Relaxed structures from a DFT study of the gas-phase insertion InCl3 + GeH2 → In(GeH2Cl)Cl2

They can include metastable forms and fragments. Learned potentials proposed many of the starting structures.

A free molecule (3 Cl, 1 Ge, 2 H and 1 In atoms, singlet), relaxed in ωB97X-D3(BJ):
7
pbc="F F F"
In 1.026 0.842 -0.168
Cl 2.974 0.75 1.069
Cl 0.917 2.754 -1.458
Cl -2.061 -0.168 1.557
Ge -0.823 -0.909 -0.051
H -0.334 -2.301 0.357
H -1.7 -0.968 -1.305

The reactants' complex (3 Cl, 1 Ge, 2 H and 1 In atoms, singlet), relaxed in ωB97X-D3(BJ):
7
pbc="F F F"
In 0.57 0.711 -0.049
Cl -0.892 -0.038 1.794
Cl -0.5 2.11 -1.518
Cl 2.64 1.25 0.793
Ge -0.814 -1.895 0.213
H -1.657 -0.998 -0.793
H 0.652 -1.14 -0.44
